Calculated properties

## bare (101̄0)-oriented ruthenium surface, ordered monolayer of the carboxylic acid C5H10O2 (R-COOH → RCOO* + ½ H2, R = butyl), 3.49 molecules per nm², 2 per cell
optB88-vdW on rev-vdW-DF2 geometries results
remark: not checked against measurements; noisy by about 0.05 eV
substrate workfunction (WF) before SAM deposition: 5.04 eV

## bare (111)-oriented silver surface, ordered monolayer of the thiol C6HF5S (R-SH → RS* + ½ H2, R = pentafluorophenyl), 3.47 molecules per nm², 2 per cell
r2SCAN+rVV10 on rev-vdW-DF2 geometries results
remark: not checked against measurements
substrate workfunction (WF) before SAM deposition: 4.53 eV

## bare (111)-oriented iridium surface, ordered monolayer of the phosphonic acid C11H26NO3P (R-PO(OH)2 → RPO3H* + ½ H2, R = 11-aminoundecyl), 3.93 molecules per nm², 1 per cell
r2SCAN+rVV10 on rev-vdW-DF2 geometries results
remark: not checked against measurements
substrate workfunction (WF) before SAM deposition: 5.63 eV

## bare (111)-oriented aluminum surface, ordered monolayer of C6H6O (R-OH → RO* + ½ H2, R = phenyl), 4.15 molecules per nm², 2 per cell
rev-vdW-DF2 results
remark: not checked against measurements
substrate workfunction (WF) before SAM deposition: 4.23 eV

## bare Cu(110), ordered monolayer of the amine C4H11N (R-NH2 → RNH2*, R = butyl), 5.58 molecules per nm², 1 per cell
BEEF-vdW on rev-vdW-DF2 geometries results
remark: not checked against measurements
substrate workfunction (WF) before SAM deposition: 4.65 eV

## bare (111)-oriented gold surface, ordered monolayer of the thiol C11H22S (R-SH → RS* + ½ H2, R = undec-10-enyl), 4.58 molecules per nm², 1 per cell
rev-vdW-DF2 results
remark: not checked against measurements; without the herringbone reconstruction
substrate workfunction (WF) before SAM deposition: 5.44 eV